[r2SCAN+rVV10] 2H-vanadium disulfide, orbitals: S V: share of S p at the bottom of a free layer's empty states = 14 %, share of V s at the bottom of a free layer's empty states = 2 %, share of V d at the bottom of a free layer's empty states = 76 %